First-principles data

monoclinic VPrOSe₂ in C2/m, no. 12 (under biaxial strain of -0.5% in the (001) plane) was studied in GGA-PBEsol, where its DOS near EF (about ±0.2 eV) equals 1.765 states/eV per atom, its spin polarization near EF equals 97.93 %, its largest atomic spin magnetic moment equals 1.895 μ_B, its strain-induced change in total energy equals 0.610 meV atom⁻¹ and its ⟨σ∥⟩ (tension positive) equals -0.989 GPa. monoclinic TaCaBa₂O₆ in C2/m, no. 12 (under biaxial strain of +1% in the (001) plane) was studied in GGA-PBEsol, where its DOS near EF (about ±0.2 eV) equals 0.974 states/eV per atom, its strain-induced change in total energy equals 1.373 meV atom⁻¹ and its ⟨σ∥⟩ (tension positive) equals 1.592 GPa. tetragonal AgHf in P4/nmm, no. 129 was studied in r²SCAN, where its DOS near EF (about ±0.2 eV) equals 0.525 states/eV per atom and its average Fermi velocity equals 4.800 10⁵ m/s. Within HSE, orthorhombic Cu₅Co₃ in Pmm2, no. 25 is found to have a DOS near EF (about ±0.2 eV) of 0.293 states/eV per atom, a spin polarization near EF of -22.23 % and a largest atomic spin magnetic moment of 2.156 μ_B. Within GGA-PBEsol, monoclinic Ga₄Y in P2₁/m, no. 11 is found to have a DOS near EF (about ±0.2 eV) of 0.259 states/eV per atom. Within BEEF-vdW, tetragonal CuLaSi in P4/nmm, no. 129 is found to have a DOS near EF (about ±0.2 eV) of 0.592 states/eV per atom. tetragonal Cr₄BC in I422, no. 97 (under biaxial strain of +0.8% in the (001) plane) was studied in LDA (VWN), where its DOS near EF (about ±0.2 eV) equals 0.874 states/eV per atom. Within GGA-PBEsol, tetragonal WNb₃Ta₄ in P4/mmm, no. 123 (+1.6% [100] uniaxial strain, lateral dimensions fixed) is found to have a DOS near EF (about ±0.2 eV) of 1.250 states/eV per atom, a strain-induced change in total energy of 4.059 meV atom⁻¹ and a uniaxial stress (tension positive) of 4.630 GPa.